{"compound": "CaLaMg₂", "space_group": "Fm3̄m", "system": "Ti_Ca, 1-in-8 replacement", "method": "DFT (PBEsol)", "unit-cell parameter a [Å]": 7.764, "average distance from the dopant site to its 8 nearest neighbors [Å]": 3.191, "relative variation of the volume per atom [%]": -2.687}
{"compound": "(112̄0) Al₅Co surface", "space_group": "P3̄m1", "system": "film thickness 8.4 Å", "method": "DFT (PBEsol)", "γ_surf [J/m²]": 1.43}
{"compound": "(110) In₃Sr₄Zn surface", "space_group": "P4/mmm", "system": "film thickness 11.1 Å", "method": "SOGGA", "workfunction [eV]": 2.79}
{"compound": "(112̄0) AuInSc surface", "space_group": "P6̄m2", "system": "film thickness 7.0 Å", "method": "HSE06 hybrid DFT", "density of electronic states g(E) within roughly 0.2 eV on either side of the Fermi level [states/eV per atom]": 0.430}
{"compound": "(100) CoNa₂O₄Sr surface", "space_group": "I4̄", "system": "film thickness 8.5 Å", "method": "HISS", "valence band maximum below the vacuum level [eV]": 7.05}
{"compound": "Ge₂PbRb₂Se₄", "space_group": "C2/m", "method": "PET-OMat-S (machine-learned potential)", "Debye temperature from elastic wave velocities [K]": 147.6}
{"compound": "Pt₅Se₉Te", "space_group": "Cm", "system": "2D form, thickness 1 layer", "method": "r2SCAN+D3(BJ)", "mean NN distance [Å]": 2.514, "thickness t measured between outermost atomic centres [Å]": 2.983, "unit-cell parameter a [Å]": 3.714, "cell length b [Å]": 32.15}
{"compound": "(112̄0) BiCl₆CsMn surface", "space_group": "P312", "system": "film thickness 10.2 Å", "method": "PBEsol+DMFT", "largest screened d-shell local moment in the paramagnetic phase [μ_B]": 4.872, "largest instantaneous d-electron local moment [μ_B]": 4.884}